Computed values

* Fe7Ir (I4/mmm): LDA density of states N(E) averaged over approximately E_F ± 0.4 eV 1.006 states/eV per atom, spin polarisation of the electronic states near the Fermi level 13.65 %, maximum site-projected spin moment 2.414 μB
* Ba₂PN₃ (No. 2), (001) slab, 6.3 Å thick: HISS+SOC calculated direct band gap 1.374 eV
* Si2C (I41/amd): MACE-MPA-0 (machine-learned potential) (remark: doubtful: it relaxed to a cell whose proportions differ from the given one's by over 8%) volume per atom 12.9 Å³/atom
* Ir5Rh3 (Cmmm), neutral Rh vacancy (next to 8 Ir and 4 Rh), 32-atom cell: HSE06 density of states N(E) averaged over approximately E_F ± 0.4 eV 0.796 states/eV per atom
* MnSnSb₂O₈ (No. 65), neutral V_Sb, 24-atom host supercell: r2SCAN (remark: not the ground state) density of states N(E) averaged over approximately E_F ± 0.4 eV 0.264 states/eV per atom, spin polarisation of the electronic states near the Fermi level 68.24 %, net spin magnetic moment per cell 5 μB, maximum site-projected spin moment 2.606 μB
* Hf₂SiGeO₈ (No. 119): mBJ hole conductivity effective mass (directional harmonic mean) 3.362 m0
* HfPtS₄ (No. 12), two-dimensional (2D) nanosheet, 2L: r2SCAN+D3(BJ) cleavage energy 0.35 J m-2
* Ba₃MgO (No. 221), Sn_Mg, 1 in every 8 substituted: vdW-DF3-opt1 density of states N(E) averaged over approximately E_F ± 0.4 eV 0.895 states/eV per atom
* Ir₈Cu (No. 139), (100) slab, 4.0 Å thick: r2SCAN specific surface energy 2.98 J m-2
* SrGaP (Pnma), Cl substituting for P, 1 in 8: PBEsol substitution energy -0.55 eV
* Nb₂Co₂In (No. 127), (101) slab, 4.2 Å thick: HSE06 density of states N(E) averaged over approximately E_F ± 0.2 eV 0.545 states/eV per atom
* Sc₄SiSe₃ (No. 139), (100) slab, 13.5 Å thick: BEEF-vdW work function Φ 3.54 eV
* Zr₂Te (No. 12), (100) slab, 15.2 Å thick: HSE06 (remark: doubtful: it includes the strain energy of another functional's geometry) specific surface energy 0.85 J m-2
* Ca4FeMnNiC5 (Cm): HSE06 (remark: doubtful) ΔE_f -0.05 eV/atom
* ScBi₃S₆ (No. 148): PBEsol K_0 59 GPa
* Ba₅SnGe₂ (No. 69), Rb_Ba (14-fold site), 1 in every 20 substituted: BEEF-vdW density of states N(E) averaged over approximately E_F ± 0.4 eV 0.668 states/eV per atom
* ZrTiPd (P4/mmm): EAM (force field) (remark: doubtful: it relaxed to a cell whose proportions differ from the given one's by over 8%) elastic tensor component C44 67.95 GPa, Voigt-Reuss-Hill Poisson ratio ν_VRH 0.413, polycrystalline P-wave velocity 4.929 km/s, transverse acoustic velocity v_T in polycrystalline form 1.898 km/s, Debye temperature Θ_D from the average sound velocity 240.6 K
* ordered Mo₂As₂.₅P₀.₅ (No. 8): r2SCAN calculated density 7.705 g/cc, nearest-neighbor distance averaged over all atoms 2.485 angstrom, cell length a 13.33 angstrom, cell parameter along the b axis 3.229 angstrom, lattice constant c 9.615 angstrom, lattice angle β of the conventional cell 124.7 °
* MgZr₃Ti₂ (No. 123), (110) slab, 4.3 Å thick: r2SCAN+SOC density of states N(E) averaged over approximately E_F ± 0.2 eV 1.075 states/eV per atom
* V₄GaGe (No. 123), Sn_Ge, 1 in every 4 substituted: r2SCAN cell length a 3.168 angstrom, lattice constant c 8.287 angstrom, average bond length at the dopant site (10 nearest neighbors) 2.710 angstrom, lattice volume change on a per-atom basis 2.103 %
* Hf₂FeCu (No. 225), (110) slab, 8.9 Å thick: r2SCAN+rVV10 magnetic moment 0.06 μB/atom
* Ti4CoZn3 (P4/mmm), (110) surface, 6.4 Å film: HSEsol (remark: doubtful: it includes the strain energy of another functional's geometry) specific surface energy 1.64 J m-2
* B₂PSb (No. 160), neutral V_Sb (site 1 of 2), 32-atom host supercell: PBEsol (remark: doubtful: the moment doesn't fit the electron count, so bands are partly filled on this k-mesh) net spin magnetic moment per cell 0.556 μB, maximum site-projected spin moment 0.178 μB
* HfIrAl5 (P4/mmm), Ta substituting for Hf, 1 in 4: SG4 density of states N(E) averaged over approximately E_F ± 0.4 eV 0.379 states/eV per atom
* CaHgO₂ (No. 166), (112̄0) slab, 7.1 Å thick: r2SCAN VBM depth below vacuum 5.09 eV
* In₅GaSe₆ (No. 156), Pb_In (site 2 of 5), 1 in every 20 substituted: r2SCAN+D3(BJ) substitution energy 1.50 eV
* Hf3NbC2Si2 (P3m1), (11-20) surface, 4.8 Å film: PBEsol specific surface energy 2.51 J m-2
* SrHfZr₂N₄ (No. 160), neutral V_Sr, 32-atom host supercell: OFR2 density of states N(E) averaged over approximately E_F ± 0.4 eV 0.223 states/eV per atom
* ScPd2Ni (P4/mmm): MS0 density of states N(E) averaged over approximately E_F ± 0.4 eV 0.522 states/eV per atom, spin polarisation of the electronic states near the Fermi level -60.08 %, maximum site-projected spin moment 0.601 μB
* anatase-type ZrO₂, (110) slab, 7.1 Å thick: r2SCAN VBM depth below vacuum 6.12 eV
* MgGaAlSe₂Te₂ (No. 5): HSE06 average nearest-neighbor distance around Te (CN = 3) 2.675 angstrom
* alpha-quartz SiO2 (P3221), Pd substituting for Si, 1 in 18: B1WC calculated widest gap in the density of states around E_F 3.783 eV, calculated ε(lowest unoccupied) − ε(highest occupied) 2.071 eV; vs experiment: undoped SiO2 (hexagonal, P3121): band gap = 8.9 eV (direct)